We ran r²SCAN+SOC on Hf3ZrMoWN6 (space group R3) (remark: doubtful: it includes the strain energy of another functional's geometry) and found that its ΔHf is -1.10 eV/atom.
When a neutral V vacancy in VTaC2 (space group R-3m) (28-atom cell) is calculated with DFT-PBE, the average displacement of first-nearest-neighbor atoms away from the defect site is 0.047 Å and the largest displacement magnitude among host-lattice atoms is 0.097 Å.
When SnSb (space group I-4m2) is calculated with DFT-PBE, the lattice parameter along the a axis is 6.052 Å, the cell parameter along the c axis is 3.183 Å, the theoretical density is 6.850 g cm⁻³, the average nearest-neighbor distance ⟨dNN⟩ is 3.129 Å and the shortest interatomic distance is 3.129 Å. In experiments on SnSb (B1, Fm-3m), the density is 6.94 g/cm³.
We ran MACE-MPA-0 (machine-learned potential) on Sb_{Ge} in ordered Si0.5Ge0.5 (space group Imm2) (site fraction 1/16) and found that its energy of substitution is 0.32 eV.
We ran rSCAN on TaGa3 (space group I4/mmm) and found that its D(E) averaged from about 0.4 eV below to about 0.4 eV above EF is 0.211 states/eV per atom.
We ran RPBE on ordered PtGe0.25Si0.75 (space group Pm) (remark: doubtful: it includes the strain energy of another functional's geometry) and found that its ΔHf is -0.57 eV/atom.
When the (100) surface of WVO4 (space group Cmmm) (9.9 Å film) is calculated with DFT-PBEsol (remark: not the ground state), the magnetization M is 0.21 μB per atom.
We ran DFT-PBEsol on D022 TiAl3 (space group I4/mmm) and found that its ΔHf is -0.41 eV/atom. As measured, it has a formation enthalpy of -142.26 kJ/mol, or -0.36861 eV/atom (298 K).
When a (11-20)-cut slab of Y2C (~7 Å thick, outermost Y replaced by La) is calculated with DFT-HSE06, the work function φ is 2.33 eV.
We ran DFT (LDA) on a sheet of BN (space group P-6m2) (3 layers) and found that its electron affinity is 1.78 eV. Experimentally, BN (cubic, F-43m) has an electron affinity of -0.3 eV.
We ran SevenNet-0 (machine-learned potential) on SrMgO4 (space group P21/c) and found that its bulk modulus B0 is 74 GPa.
We ran MEAM (force field) on a (111)-oriented surface of body-centered cubic W (film thickness 7.3 Å) and found that its E_surf is 4.02 J/m^2. Experiment gives W (Im-3m) a mean surface energy of 2.8 J/m² (crystal-vapor).